Calculated properties

A neutral Te monovacancy (VTe) (site 3 of 4) in BiSb3Se2Te4 (Cm) (30-atom cell, from the pure elements) was studied in optB88-vdW (remark: doubtful: it includes the strain energy of another functional's geometry), where its formation energy E_f equals 1.4 eV. Neutral interstitial B (B_i) in CsSi (Cmcm) (36-atom cell, Cs-rich) was studied in PET-OMat-S (machine-learned potential), where its formation energy E_f equals 1.3 eV. Within PET-OMAD-S (machine-learned potential), the neutral vacancy (VGe) (site 2 of 2) in 4H-Ge (72-atom cell, from the pure elements) is found to have a formation energy E_f of 1.9 eV. Within PET-OMAD-S (machine-learned potential), a neutral Cu monovacancy (VCu) in Cu2SrGe2 (I4/mmm) (25-atom cell, from the pure elements) is found to have a formation energy E_f of 0.8 eV.